First-principles data

non-crystalline In-Ga oxide of metal composition In:Ga = 1:2, In atom (bonded to 6 O; 4.00 Å from the defect) at an O vacancy holding one H (charge -1; as H on metal; the missing O was bonded to 1 In and 2 Ga; nearest metals Ga at 1.7 Å, Ga at 1.9 Å, In at 2.2 Å, In at 3.2 Å and Ga at 3.5 Å); r2SCAN meta-GGA (remark: not checked against measurements; a learned potential made the glass; the structure isn't a minimum in HSE06; metals trap two of the electrons, and in HSE06 such forms are almost never as stable as charge +1; without the cell's charged background, about 0.2 eV higher per unit of positive charge; with the core hole its sign may differ); ΔEB(In 1s, initial state) with respect to the pristine-film In average: -0.33 eV; initial-state In 1s core-level binding energy shift relative to the same atom in the defect-free structure: 0.23 eV
amorphous In-Ga-Zn oxide (In:Ga:Zn = 1:3:2), In atom (bonded to 6 O; 2.87 Å from the defect) at interstitial H (charge -1; as a hydroxyl; nearest metals Ga at 2.5 Å, Zn at 2.5 Å, Zn at 2.6 Å, Ga at 2.7 Å and In at 2.9 Å); r2SCAN meta-GGA (remark: not checked against measurements; a learned potential made the glass; metals trap two of the electrons, and in HSE06 such forms are almost never as stable as charge +1; includes a lasting rearrangement of the glass; without the cell's charged background, about 0.2 eV higher per unit of positive charge; with the core hole its sign may differ); ΔEB(In 1s, initial state) with respect to the pristine-film In average: -0.04 eV; initial-state In 1s core-level binding energy shift relative to the same atom in the defect-free structure: 0.19 eV